- aqueous [Ti(C2O4)3]²⁻, distorted octahedral, singlet, ligand bound by 6 carboxyl O; ligand, in any protonation state: oxalate: B3LYP-D4/C-PCM with no outer waters Ti–O(carboxyl) distance 1.967 Å